Calculated properties

According to DFT (r2SCAN), Pd7Ta [I4/mmm] has an ε″ (interband, 0.5 eV) of 38, an ε″ (interband, 0.75 eV) of 48, an ε″ (interband, 1 eV) of 50, an ε″ (interband, 1.25 eV) of 56, an ε″ (interband, 1.5 eV) of 46 and an ε″ (interband, 2 eV) of 29.
At the DFT (r2SCAN) level, HfMg2N6Nb3 [C2/m] shows an ε″ (interband, 0.5 eV) of 9.0, an ε″ (interband, 0.75 eV) of 33, an ε″ (interband, 1 eV) of 25, an ε″ (interband, 1.25 eV) of 22, an ε″ (interband, 1.5 eV) of 19 and an ε″ (interband, 2 eV) of 8.4.
According to DFT (r2SCAN), Ca3Ga2Pd4 [C2/m] has an ε″ (interband, 3 eV) of 5.9 and an ε″ (interband, 5 eV) of 4.7.
According to DFT (r2SCAN), LiMgPdSb [F-43m] has an ε″ (interband, 0.5 eV) of 12, an ε″ (interband, 0.75 eV) of 11, an ε″ (interband, 1 eV) of 12, an ε″ (interband, 1.25 eV) of 9.0, an ε″ (interband, 1.5 eV) of 8.2 and an ε″ (interband, 2 eV) of 13.
At the DFT (r2SCAN) level, Mg2PtAu [P4/mmm] shows an ε″ (interband, 0.5 eV) of 53, an ε″ (interband, 0.75 eV) of 39, an ε″ (interband, 1 eV) of 37, an ε″ (interband, 1.25 eV) of 37, an ε″ (interband, 1.5 eV) of 30 and an ε″ (interband, 2 eV) of 14.
At the DFT (r2SCAN) level, AgBaCu [I-4m2] shows an ε″ (interband, 3 eV) of 5.9 and an ε″ (interband, 5 eV) of 2.9.
At the DFT (r2SCAN) level, Al7Cu5Y [Imm2] shows an ε″ (interband, 3 eV) of 22 and an ε″ (interband, 5 eV) of 7.0.
At the DFT (r2SCAN) level, OOsSc3 [Cmcm] shows an ε″ (interband, 0.5 eV) of 32, an ε″ (interband, 0.75 eV) of 29, an ε″ (interband, 1 eV) of 21, an ε″ (interband, 1.25 eV) of 17, an ε″ (interband, 1.5 eV) of 16 and an ε″ (interband, 2 eV) of 16.
According to DFT (r2SCAN), ordered YSe0.75S0.25 [Pm-3m] has an ε″ (interband, 3 eV) of 1.1 and an ε″ (interband, 5 eV) of 4.8.
At the DFT (r2SCAN) level, Rh2Sn3 [P6_3/mmc] shows an ε″ (interband, 0.5 eV) of 36, an ε″ (interband, 0.75 eV) of 35, an ε″ (interband, 1 eV) of 37, an ε″ (interband, 1.25 eV) of 19, an ε″ (interband, 1.5 eV) of 14 and an ε″ (interband, 2 eV) of 14.
At the DFT (r2SCAN) level, DyAs (dysprosium monoarsenide) [Fm-3m] shows an ε″ (interband, 0.5 eV) of 1.5, an ε″ (interband, 0.75 eV) of 1.2, an ε″ (interband, 1 eV) of 8.3, an ε″ (interband, 1.25 eV) of 11, an ε″ (interband, 1.5 eV) of 13 and an ε″ (interband, 2 eV) of 10.
According to DFT (r2SCAN), Ag5Sr6Zn [Cmmm] has an ε″ (interband, 0.5 eV) of 22, an ε″ (interband, 0.75 eV) of 8.9, an ε″ (interband, 1 eV) of 5.9, an ε″ (interband, 1.25 eV) of 4.1, an ε″ (interband, 1.5 eV) of 4.1 and an ε″ (interband, 2 eV) of 6.4.